Compound  Symmetry  Case  Theory  Remark  Result
Zr$_{5}$NbFe$_{3}$Zn$_{3}$  Cmm2, No. 35  -  PBEsol  -  energy of formation -0.21 eV/atom
Sc$_{2}$MnMoO$_{6}$  R3, No. 146  -  PBEsol  doubtful: two programs disagree under PBEsol  reflectance at 589 nm 12.78 %; extinction coefficient at 589 nm 0.818; extinction coefficient at 193 nm 1.231
La$_{2}$RhCo$_{3}$As$_{4}$  P$\bar{4}$m2, No. 115  -  PET-OMat-S (machine-learned potential)  -  shear modulus (Hill average) 56.65 GPa; Young's modulus (Hill average) 146.8 GPa; elastic constant C11 188.9 GPa; elastic constant C12 69.33 GPa; elastic constant C13 92.15 GPa; elastic constant C33 193.3 GPa
Cu$_{2}$GeS$_{2}$Te  Imm2, No. 44  -  PET-OMat-S (machine-learned potential)  without LO-TO splitting  top optical phonon 345 cm-1
FeGa  R$\bar{3}$m, No. 166  Li replacing Fe (LiFe) (site 1 of 3), 1/13 substitution  r2SCAN  -  density of states within about 0.4 eV of the Fermi level 0.448 states/eV per atom; spin polarisation near the Fermi level -54.67 %; net spin moment of the cell 27.93 μB; largest spin moment on one atom 2.659 μB
Hg$_{2}$Zn$_{2}$SeTe$_{3}$  Pm, No. 6  neutral Zn vacancy (VZn) (site 2 of 4), 32 atoms per supercell  r²SCAN+D4  -  computed widest gap near the Fermi level 0.398 eV; computed gap between filled and empty levels 0.000 eV
Cs3RbMg4P4  I4mm  -  r2SCAN  -  volume 28.7 Å³/atom
Sc$_{2}$Cu$_{2}$Bi  P4/mbm, No. 127  neutral Sc vacancy (VSc), pure-element reservoirs, 30-atom supercell  PBEsol  -  defect formation energy 2.87 eV